Calculated properties

Ni2Pt2TiSi3 [P2] was studied in DFT-LDA (remark: doubtful: it includes the strain energy of another functional's geometry), where its energy of mixing from Ni4TiSi3 and Pt4TiSi3 in the Cmm2 structure equals 17.28 meV/atom.